DFT results

ωB97X-D3(BJ) gives gaseous MgH(iPr)⁺ (doublet, cation of: hydrido(isopropyl)magnesium) a distance from central Mg to ligand H of 1.656 Å, a distance from central Mg to ligand C of 2.253 Å and a C–Mg–H angle of 173 degrees.

ωB97X-D3(BJ) gives gaseous MgH(NHMe)⁺ (doublet, cation of: hydrido(methylamido)magnesium) a distance from central Mg to ligand H of 1.657 Å, a distance between the magnesium and nitrogen atoms of 2.085 Å and a H–Mg–N angle of 177 degrees.

ωB97X-D3(BJ) gives gaseous MgH(NMe2)⁺ (doublet, cation of: (dimethylamido)hydridomagnesium) a distance from central Mg to ligand H of 1.659 Å, a distance between the magnesium and nitrogen atoms of 2.067 Å and a H–Mg–N angle of 180 degrees.

ωB97X-D3(BJ) predicts that gaseous MgH(OEt)⁺ (doublet, cation of: ethoxohydridomagnesium) has a distance from central Mg to ligand H of 1.655 Å, a distance between the magnesium and oxygen atoms of 1.968 Å and a H–Mg–O angle of 179 degrees.

ωB97X-D3(BJ) predicts that gaseous MgH(OiPr)⁺ (doublet, cation of: hydrido(isopropoxo)magnesium) has a distance from central Mg to ligand H of 1.658 Å, a distance between the magnesium and oxygen atoms of 1.933 Å and a H–Mg–O angle of 178 degrees.

r2SCAN meta-GGA gives the Mg-H pair (Mg on Cu's site and interstitial H) in Cu (space group Fm-3m) (108-site supercell) a pair separation r(Mg–H) for the most stable structure identified of 3.09 Å.

ωB97X-D3(BJ) gives gaseous MgH(NMe2)⁻ (doublet, anion of: (dimethylamido)hydridomagnesium) a distance from central Mg to ligand H of 1.787 Å, a distance between the magnesium and nitrogen atoms of 1.972 Å and a H–Mg–N angle of 118 degrees.